{"formula": "TaNb6Pt", "sg": "Amm2", "xc": "r2SCAN", "product of resistivity and electron mean free path along the least favourable axis [×10⁻¹⁶ Ω m²]": 13.4}